Calculated properties

When a neutral Ta antisite on the Mo site (TaMo) (next to 4 Mo and 4 Ta) in Mo3Ta2 (space group R-3m, No. 166) (tantalum-rich, 35 atoms/cell) is calculated with r²SCAN+SOC (remark: doubtful: it includes the strain energy of another functional's geometry), the ΔE_f is -0.3 eV. When a neutral vacant Ga site (VGa) (site 1 of 3) in Ga3In5Se8 (space group Pm, No. 6) (relative to the pure elements, supercell of 32 atoms) is calculated with r²SCAN+D3(BJ)-ATM (remark: doubtful: it includes the strain energy of another functional's geometry), the ΔE_f is 2.5 eV. We ran DFT-HSE06 on a neutral Ge vacancy in GeSi3C3Sn (space group Pm) (32-atom cell, from the pure elements) (remark: doubtful: it includes the strain energy of another functional's geometry) and found that its ΔE_f is 1.4 eV. When a neutral vacant Hg site (VHg) in pyrochlore Hg2Sb2O7 (relative to the pure elements, supercell of 44 atoms) is calculated with DFT (LDA) (remark: doubtful: it includes the strain energy of another functional's geometry), the ΔE_f is 3.8 eV. When a neutral vacant Se site (VSe) (site 1 of 3) in Zn6SSe5 (space group Pmm2, No. 25) (relative to the pure elements, supercell of 24 atoms) is calculated with DFT-HSE06, the ΔE_f is 3.9 eV. We ran rVV10 on a neutral vacant Bi site (VBi) (site 3 of 3) in Ge4Bi3InTe10 (space group Pm, No. 6) (relative to the pure elements, supercell of 36 atoms) and found that its ΔE_f is 1.1 eV. When a neutral vacant Ga site (VGa) in GaIn3As3Sb (space group R3m, No. 160) (relative to the pure elements, supercell of 32 atoms) is calculated with DFT-HSE06 (remark: doubtful: it includes the strain energy of another functional's geometry), the ΔE_f is 3.3 eV. We ran DFT-r2SCAN on a neutral Pt vacancy (site 3 of 4) in Pt9ZnSn2 (space group P4/mmm) (24-atom cell, from the pure elements) and found that its ΔE_f is 1.0 eV. When a neutral Si vacancy (site 2 of 2) in Sn3Ge9Si2 (space group P1) (28-atom cell, from the pure elements) is calculated with TPSS (remark: doubtful: it includes the strain energy of another functional's geometry), the ΔE_f is 1.1 eV. We ran DFT-PBEsol on a neutral vacant O site (VO) (5-fold site) in TcNa4O5 (space group I4, No. 79) (relative to the pure elements, supercell of 30 atoms) and found that its ΔE_f is 3.5 eV. When a neutral Fe antisite on the P site (FeP) in Fe3W2P (space group P6_3/mmc, No. 194) (relative to the pure elements, supercell of 36 atoms) is calculated with DFT-PBEsol, the ΔE_f is 1.5 eV. When a neutral native Cl interstitial (Cl_i) in vacancy-ordered double perovskite ZrRb2Cl6 (space group Fm-3m, No. 225) (relative to the pure elements, supercell of 36 atoms) is calculated with DFT (LDA) (remark: doubtful: it includes the strain energy of another functional's geometry), the ΔE_f is 0.4 eV.